PBEsol on HSE06 geometries gives an O vacancy (charge +2; 4.8 Å into the amorphous SiO2 from the interface; nearest its centre are O at 2.5 Å, O at 2.6 Å and Si at 2.6 Å) in a stack of amorphous Al2O3 on amorphous SiO2 (remark: atoms' shifts narrowly missed their lab check; one small model of the interface; atoms move off their sites) a defect-induced O 1s core-level binding-energy shift without final-state effects, for an individual atom 2.5 Å from the defect centre of 1.51 eV, a defect-induced O 1s core-level binding-energy shift without final-state effects, for an individual atom 2.6 Å from the defect centre of 1.65 eV, a defect-induced Si 2p core-level binding-energy shift without final-state effects, for an individual atom 2.6 Å from the defect centre of 1.79 eV, a defect-induced O 1s core-level binding-energy shift without final-state effects, for an individual atom 2.8 Å from the defect centre of 0.89 eV, a defect-induced O 1s core-level binding-energy shift without final-state effects, for an individual atom 2.9 Å from the defect centre of 1.26 eV and a defect-induced O 1s core-level binding-energy shift without final-state effects, for an individual atom 3.0 Å from the defect centre of 1.54 eV.
PBEsol on HSE06 geometries predicts that interstitial H (charge -1; 1.5 Å into the amorphous SiO2 from the interface at the Si face (0001) of 4H-SiC; nearest its centre are H at 0.0 Å, C at 1.1 Å and H at 1.7 Å) in a stack of nitrided SiO2 on the polar faces of 4H-SiC (remark: atoms' shifts narrowly missed their lab check; one small model of the interface; includes a wider rearrangement of the stack; atoms move off their sites) has a defect-induced O 1s core-level binding-energy shift without final-state effects, for an individual atom 3.3 Å from the defect centre of -0.47 eV, a defect-induced initial-state O 1s binding-energy shift for one atom 3.6 Å from the defect center (lower-valued of 2 site types at that distance) of -0.41 eV, an initial-state O 1s core-level shift (CLS) in binding energy due to the defect for a single atom at 3.6 Å from its centre (higher in value of 2 inequivalent sites there) of -0.32 eV, a defect-induced initial-state O 1s binding-energy shift for one atom 3.7 Å from the defect center (lower-valued of 2 site types at that distance) of -0.42 eV, an initial-state O 1s core-level shift (CLS) in binding energy due to the defect for a single atom at 3.7 Å from its centre (higher in value of 2 inequivalent sites there) of -0.20 eV and a defect-induced N 1s core-level binding-energy shift without final-state effects, for an individual atom 3.7 Å from the defect centre of -0.89 eV.
PBEsol on r2SCAN geometries predicts that interstitial O (1.5 Å outside the electrode's outer plane; nearest its centre are O at 0.0 Å, Hf at 2.0 Å and Mo at 2.0 Å) in a stack of monoclinic HfO2(010) sandwiched between Mo(110) electrodes with 5.6 additional O atoms/nm² (remark: atoms' shifts narrowly missed their lab check; one small model of the interface) has a defect-induced O 1s core-level binding-energy shift without final-state effects, for an individual atom 2.8 Å from the defect centre of -0.06 eV, a defect-induced O 1s core-level binding-energy shift without final-state effects, for an individual atom 3.0 Å from the defect centre of -0.02 eV, a defect-induced Mo 3d core-level binding-energy shift without final-state effects, for an individual atom 3.1 Å from the defect centre of -0.02 eV, a defect-induced Mo 3d core-level binding-energy shift without final-state effects, for an individual atom 3.2 Å from the defect centre of 0.00 eV, a defect-induced initial-state O 1s binding-energy shift for one atom 3.3 Å from the defect center (lower-valued of 2 site types at that distance) of -0.06 eV and an initial-state O 1s core-level shift (CLS) in binding energy due to the defect for a single atom at 3.3 Å from its centre (higher in value of 2 inequivalent sites there) of 0.03 eV.
PBEsol on HSE06 geometries predicts that an O vacancy with added F (charge +1; 0.7 Å into the amorphous Al2O3 from the interface; nearest its centre are F at 0.0 Å, Al at 1.9 Å and Al at 1.9 Å) in a stack of amorphous Al2O3 film on amorphous InGaZnO4 (remark: atoms' shifts narrowly missed their lab check; one small model of the interface; includes a wider rearrangement of the stack) has an initial-state O 1s core-level shift (CLS) in binding energy due to the defect for a single atom at 3.2 Å from its centre (higher in value of 2 inequivalent sites there) of 0.69 eV, a defect-induced Al 2p core-level binding-energy shift without final-state effects, for an individual atom 3.2 Å from the defect centre of 0.40 eV, a defect-induced In 3d core-level binding-energy shift without final-state effects, for an individual atom 3.4 Å from the defect centre of 0.42 eV and a defect-induced Al 2p core-level binding-energy shift without final-state effects, for an individual atom 3.4 Å from the defect centre of 0.19 eV.
PBEsol on HSE06 geometries gives an O vacancy (charge +2; 0.7 Å into the monoclinic HfO2 from the interface; nearest its centre are O at 2.1 Å, Hf at 2.1 Å and Hf at 2.2 Å) in a stack of monoclinic HfO2(001) film on an amorphous SiO2 substrate (remark: atoms' shifts narrowly missed their lab check; one small model of the interface) a defect-induced O 1s core-level binding-energy shift without final-state effects, for an individual atom 3.1 Å from the defect centre of 0.53 eV, a defect-induced initial-state O 1s binding-energy shift for one atom 3.4 Å from the defect center (lower-valued of 2 site types at that distance) of 0.56 eV, an initial-state O 1s core-level shift (CLS) in binding energy due to the defect for a single atom at 3.4 Å from its centre (higher in value of 2 inequivalent sites there) of 0.62 eV, a defect-induced Hf 4f core-level binding-energy shift without final-state effects, for an individual atom 3.6 Å from the defect centre of 0.63 eV and a defect-induced O 1s core-level binding-energy shift without final-state effects, for an individual atom 3.7 Å from the defect centre of 0.65 eV.
PBEsol on HSE06 geometries gives interstitial H (charge +1; 0.7 Å into the amorphous HfO2 from the interface; nearest its centre are H at 0.0 Å, O at 1.0 Å and O at 2.3 Å) in a stack of amorphous HfO2 film on amorphous In3GaZn2O8 (remark: atoms' shifts narrowly missed their lab check; one small model of the interface) a defect-induced O 1s core-level binding-energy shift without final-state effects, for an individual atom 2.9 Å from the defect centre of 0.11 eV, a defect-induced O 1s core-level binding-energy shift without final-state effects, for an individual atom 3.0 Å from the defect centre of 0.15 eV, a defect-induced Ga 2p core-level binding-energy shift without final-state effects, for an individual atom 3.0 Å from the defect centre of 0.11 eV, a defect-induced In 3d core-level binding-energy shift without final-state effects, for an individual atom 3.1 Å from the defect centre of 0.14 eV, a defect-induced In 3d core-level binding-energy shift without final-state effects, for an individual atom 3.2 Å from the defect centre of 0.21 eV and a defect-induced O 1s core-level binding-energy shift without final-state effects, for an individual atom 3.3 Å from the defect centre of 0.03 eV.
PBEsol on r2SCAN geometries predicts that F on O's site (2.4 Å into the orthorhombic Hf0.5Zr0.5O2 from the electrode's outer plane that the polarization points towards; nearest its centre are F at 0.0 Å, Zr at 2.1 Å and Zr at 2.1 Å) in a stack of orthorhombic Hf0.5Zr0.5O2 between W(001) electrodes with 6.0 more O per nm² (remark: atoms' shifts narrowly missed their lab check; one small model of the interface; the stack has a lower, rebuilt form) has a change in O 1s binding energy on introducing the defect (initial-state model, single-atom value, highest among 3 kinds of site 2.7 Å from the defect centre) of 0.14 eV, a defect-induced W 4f core-level binding-energy shift without final-state effects, for an individual atom 2.8 Å from the defect centre of -0.12 eV, a defect-induced O 1s core-level binding-energy shift without final-state effects, for an individual atom 2.8 Å from the defect centre of 0.06 eV, a change in O 1s binding energy on introducing the defect (initial-state model, 2-atom average at 3.0 Å from the defect centre) of -0.01 eV, a defect-induced O 1s core-level binding-energy shift without final-state effects, for an individual atom 3.2 Å from the defect centre of 0.13 eV and a defect-induced Hf 4f core-level binding-energy shift without final-state effects, for an individual atom 3.3 Å from the defect centre of 0.02 eV.
PBEsol on HSE06 geometries gives an O vacancy with added N (charge -1; 1.7 Å into the amorphous SiO2 from the interface; nearest its centre are N at 0.0 Å, Si at 1.7 Å and Si at 1.7 Å) in a stack of bilayer model 2 of a-SiO2 on top of a-InGaZnO4 (remark: atoms' shifts narrowly missed their lab check; one small model of the interface) a change in O 1s binding energy on introducing the defect (initial-state model, single-atom value, highest among 3 kinds of site 2.7 Å from the defect centre) of -0.04 eV, a defect-induced initial-state O 1s binding-energy shift for one atom 2.8 Å from the defect center (lower-valued of 2 site types at that distance) of -0.48 eV, an initial-state O 1s core-level shift (CLS) in binding energy due to the defect for a single atom at 2.8 Å from its centre (higher in value of 2 inequivalent sites there) of -0.16 eV, a change in O 1s binding energy on introducing the defect (initial-state model, 2-atom average at 3.2 Å from the defect centre) of -0.12 eV, a defect-induced Si 2p core-level binding-energy shift without final-state effects, for an individual atom 3.2 Å from the defect centre of -0.22 eV and a defect-induced O 1s core-level binding-energy shift without final-state effects, for an individual atom 3.3 Å from the defect centre of -0.13 eV.
PBEsol on HSE06 geometries gives an O vacancy with added 2 F (charge 0; 0.2 Å into the amorphous HfO2 from the interface; nearest its centre are F at 1.1 Å, F at 1.3 Å and Hf at 1.9 Å) in a stack of amorphous HfO2 film on amorphous InGa3Zn2O8 (remark: atoms' shifts narrowly missed their lab check; one small model of the interface; includes a wider rearrangement of the stack; a lower structure may be missing) a defect-induced O 1s core-level binding-energy shift without final-state effects, for an individual atom 4.0 Å from the defect centre of -0.03 eV.